- Cu (No. 225), ordered alloy with Li on 1 of 16 Cu sites, Cu$_{15}$Li, neutral, Im-3m symmetry: r²SCAN lattice constant a$_{avg}$ expressed for the parent unit cell 3.576 Å
- Ge (Fd-3m), ordered alloy with Ga on 1 of 16 Ge sites, neutral Ge15Ga cell of symmetry R3m: PBEsol lattice constant a$_{avg}$ expressed for the parent unit cell 5.675 Å
- Ru (P63/mmc), ordered alloy with Ca on 1 of 16 Ru sites, neutral Ru15Ca cell of symmetry P-6m2: PBEsol lattice constant a$_{avg}$ expressed for the parent unit cell 2.715 Å, average c-axis length normalized to the host unit cell 4.316 Å
- Mo (Im-3m), ordered alloy with Cu on 1 of 16 Mo sites, neutral Mo15Cu cell of symmetry Pm-3m: r²SCAN lattice constant a$_{avg}$ expressed for the parent unit cell 3.139 Å
- W (No. 229), ordered alloy with Sn on 1 of 16 W sites, uncharged W$_{15}$Sn ordered cell, symmetry Pm-3m: r²SCAN lattice constant a$_{avg}$ expressed for the parent unit cell 3.181 Å